Formula  Space group  Case  experiment  Theory  Calculated Eg [eV]
Pb2ZrO4  No. 139  pressurized to 12 GPa  -  DFT (PBEsol)  1.7
HgS  No. 160  same cell size and shape as CdS  unstrained HgS (trigonal): band gap 2.0 eV (approximate value)  PBE0  1.0
TiNbN2  R-3m  -  -  SCAN  0.0
K4Li2AlGaP4  I222  at 8 GPa  -  DFT-LDA  1.8